We ran PW91 on KMgBi (P4/nmm) and found that its shear modulus (Hill average) is 12.99 GPa, its Young's modulus (Hill average) is 32.24 GPa, its elastic constant C11 is 48.63 GPa, its elastic constant C12 is 6.64 GPa and its elastic constant C13 is 11.41 GPa.

When SnSiO4 (C2221) is calculated with MACE-MPA-0 (machine-learned potential), the shear modulus (Hill average) is 19.84 GPa and the Young's modulus (Hill average) is 44.29 GPa.

When Sn2ZnSe3 (P-3m1) is calculated with PET-OMAD-S (machine-learned potential), the shear modulus (Hill average) is 20.07 GPa, the Young's modulus (Hill average) is 53.93 GPa, the elastic constant C11 is 73.42 GPa, the elastic constant C12 is 44.24 GPa, the elastic constant C13 is 47.48 GPa and the elastic constant C33 is 99.00 GPa.

We ran PW91 on In3AlAs3Bi (Amm2) and found that its shear modulus (Hill average) is 21.92 GPa, its Young's modulus (Hill average) is 56.69 GPa, its Poisson's ratio (Hill average) is 0.293, its longitudinal speed of sound in a polycrystal is 3.710 km/s, its transverse speed of sound in a polycrystal is 2.007 km/s and its elastic Debye temperature is 212.9 K.

We ran LDA on CdO (F-43m) and found that its shear modulus (Hill average) is 15.30 GPa, its Young's modulus (Hill average) is 43.99 GPa, its elastic constant C11 is 126.1 GPa, its elastic constant C12 is 113.7 GPa and its elastic constant C44 is 27.56 GPa.

When ScZrGa2 (Pmmm) is calculated with MACE-MPA-0 (machine-learned potential), the shear modulus (Hill average) is 49.81 GPa, the Young's modulus (Hill average) is 126.3 GPa, the Poisson's ratio (Hill average) is 0.268, the longitudinal speed of sound in a polycrystal is 5.085 km/s, the transverse speed of sound in a polycrystal is 2.862 km/s and the elastic Debye temperature is 356.4 K.

We ran PET-OMAD-S (machine-learned potential) on Lu4RuAuAg2 (R-3m) and found that its shear modulus (Hill average) is 33.69 GPa, its Young's modulus (Hill average) is 90.45 GPa, its elastic constant C11 is 144.3 GPa, its elastic constant C12 is 75.66 GPa, its elastic constant C13 is 68.05 GPa and its elastic constant C33 is 149.1 GPa.

When BiGaO3 (C2/m) is calculated with SevenNet-l3i5 (machine-learned potential), the shear modulus (Hill average) is 18.74 GPa, the Young's modulus (Hill average) is 53.05 GPa, the Poisson's ratio (Hill average) is 0.415, the longitudinal speed of sound in a polycrystal is 4.063 km/s, the transverse speed of sound in a polycrystal is 1.545 km/s and the elastic Debye temperature is 217.4 K.

We ran SevenNet-l3i5 (machine-learned potential) on Sc3AlO6 (R32) and found that its shear modulus (Hill average) is 83.23 GPa, its Young's modulus (Hill average) is 216.5 GPa, its elastic constant C11 is 316.2 GPa, its elastic constant C12 is 153.9 GPa, its elastic constant C13 is 110.0 GPa and its elastic constant C33 is 263.3 GPa.

When Ni2HgSi (P4/mmm) is calculated with PET-OMat-S (machine-learned potential), the shear modulus (Hill average) is 39.12 GPa, the Young's modulus (Hill average) is 106.8 GPa, the elastic constant C11 is 209.8 GPa, the elastic constant C12 is 124.4 GPa, the elastic constant C13 is 97.80 GPa and the elastic constant C33 is 155.6 GPa.

We ran PET-OMat-S (machine-learned potential) on MoNiP2 (P-3m1) and found that its shear modulus (Hill average) is 101.3 GPa, its Young's modulus (Hill average) is 257.6 GPa, its elastic constant C11 is 288.2 GPa, its elastic constant C12 is 134.3 GPa, its elastic constant C13 is 125.8 GPa and its elastic constant C33 is 341.3 GPa.

We ran SevenNet-0 (machine-learned potential) on GeHfO2S (P4/mmm) and found that its shear modulus (Hill average) is 56.70 GPa, its Young's modulus (Hill average) is 148.9 GPa, its elastic constant C11 is 394.4 GPa, its elastic constant C12 is 107.6 GPa, its elastic constant C13 is 34.66 GPa and its elastic constant C33 is 174.9 GPa.